Calculations on a single In adatom on Re(0001) with r²SCAN+rVV10 yield a d_min(adatom–Re) at the saddle point of the lowest-energy hopping path of 2.80 Å, a Δz from the clean surface's topmost atom, at the saddle point of the hop with the lowest activation energy of 2.42 Å, a Bader charge at the transition state for the most favourable hop of 0.35 e and a Hirshfeld spin moment (absolute value) of the diffusing adatom at the top of the lowest hopping barrier of 0.00 μ_B.